Calculated properties

aluminium nitride, Ca–Ca defect pair ($\mathrm{Ca_{Al}}$–$\mathrm{Ca_{Al}}$), charge -1, spin 1/2, about Cs symmetry, nucleus: Al with 4 N at 1.84 to 1.91 Å, 2.99 Å from the atom with the most spin; DD-PBE0 on HSE06 geometries; ²⁷Al quadrupolar coupling constant -4.03 MHz; local spin population from Voronoi analysis -0.001 electrons
alpha-aluminum(III) oxide, Ca replacing Al, charge 0, spin 1/2, about C1 symmetry, nucleus: Al with 6 O at 1.80 to 2.03 Å, 1.96 Å from the atom with the most spin; DFT-HSE06; ²⁷Al quadrupolar coupling constant 5.06 MHz; EFG asymmetry (V$_{xx}$ − V$_{yy}$)/V$_{zz}$ 0.28; local spin population from Voronoi analysis -0.007 electrons; PAW-sphere s spin population of the atom -0.002 electrons; p-orbital spin population in the atom's PAW sphere -0.003 electrons; d contribution to the site's PAW-sphere spin magnetisation -0.002 electrons